{"compound": "Rh3NiNa2Si4", "space_group": "Pmm2, no. 25", "method": "r2SCAN+rVV10", "bulk modulus [GPa]": 77}